Relaxed structures from a DFT study of these cases:
- bulk wurtzite Ga0.67Sc0.33N; ordered alloy with zigzag chains of the rarer cation, stress-free
- bulk rock-salt HfN; stress-free
- a shorted capacitor of wurtzite Ga0.67Sc0.33N (0001) between N-ended HfN(111) electrodes; 8 cation planes thick, ordered alloy with zigzag chains of the rarer cation, rock-salt HfN strained to fit the film, abrupt single-domain model

They can include metastable forms, forms that only their symmetry keeps from distorting, and reference structures, such as a clean host or a free molecule. Many lattices were held, and may come from another functional. Learned potentials proposed many of the starting structures, and made any amorphous part.

A periodic stack of film and electrode (16 Ga, 15 Hf, 42 N and 8 Sc atoms), relaxed in r2SCAN+rVV10 with its third lattice vector free:
81
Lattice="5.7246 0 0 -2.8623 4.9581 0 0.1243 0 35.5899" pbc="T T T"
N 2.935 1.827 1.923
N 0.073 3.141 1.923
N 5.556 0.005 2.081
Sc 1.937 0.005 2.319
Ga 4.73 1.695 2.588
Ga 1.868 3.274 2.588
N 4.669 1.767 4.528
N 1.807 3.204 4.528
N 1.978 0.006 4.553
Sc 5.67 0.006 5.007
Ga 2.828 1.67 5.108
Ga -0.035 3.301 5.108
N 2.898 1.75 7.074
N 0.036 3.219 7.074
N 5.619 0.006 7.175
Sc 1.925 0.005 7.634
Ga 4.74 1.684 7.664
Ga 1.878 3.286 7.663
N 4.672 1.748 9.634
N 1.81 3.214 9.634
N 1.952 0.002 9.792
Sc 5.636 0.002 10.214
Ga 2.836 1.692 10.241
Ga -0.026 3.269 10.241
N 2.915 1.758 12.2
N 0.052 3.201 12.2
N 5.623 0 12.391
Sc 1.959 0 12.757
Ga 4.739 1.701 12.825
Ga 1.877 3.258 12.825
N 4.665 1.779 14.779
N 1.802 3.178 14.778
N -0.87 4.957 14.927
Sc 2.778 4.957 15.234
Ga 2.849 1.69 15.414
Ga -0.013 3.267 15.414
N 2.916 1.764 17.384
N 0.054 3.19 17.384
N 2.726 4.956 17.356
Sc -0.968 4.956 17.82
Ga 4.764 1.644 17.954
Ga 1.902 3.309 17.954
N 4.76 1.651 19.93
N 1.897 3.302 19.93
N -0.964 4.955 19.939
Hf 2.85 1.648 20.87
Hf -0.012 3.304 20.869
Hf 2.852 4.955 20.859
N 0.942 1.658 22.226
N 3.804 3.295 22.226
N 0.957 4.955 22.225
Hf 4.769 1.648 23.556
Hf 1.906 3.306 23.556
Hf -0.961 4.955 23.556
N 2.866 1.657 24.798
N 0.004 3.296 24.798
N 2.857 4.956 24.799
Hf 0.97 1.64 26.019
Hf 3.833 3.314 26.019
Hf 0.943 4.956 26.017
N 4.776 1.66 27.333
N 1.913 3.295 27.333
N -0.947 4.956 27.26
Hf 2.807 4.956 28.737
Hf 2.912 1.711 28.787
Hf 0.05 3.244 28.789
N 1.016 1.54 29.635
N -1.847 3.415 29.635
N 0.87 4.957 29.619
Hf 1.874 0.002 31.37
N 2.841 1.602 32.169
N -0.021 3.359 32.167
N 5.819 0.002 32.38
Hf 4.759 1.683 32.787
Hf 1.897 3.28 32.786
N 4.753 1.766 34.838
N 1.891 3.2 34.837
N 2.026 0.004 35.49
Sc 5.75 0.004 35.55
Ga 2.924 1.682 35.579
Ga 0.062 3.285 35.578
